First-principles data

At the HSE06 level, Li substituting for In (Li(In)) in bixbyite In2O3 (In site of C2 symmetry, charge state +1, 1 unpaired electrons) shows a distance from Li to O (the 2 nearest O) of 1.99 Å, a distance from Li to O (the 3rd to 4th nearest O) of 2.17 Å and a distance from Li to O (the 5th to 6th nearest O) of 2.30 Å.